1. O4 Sn1 Ti1 [Cmmm]: r2SCAN ρ 5.67 g/cm³, E$_{hull}$ (compound itself excluded from the hull) 25 meV/atom, cohesive energy per atom 5.79 eV atom⁻¹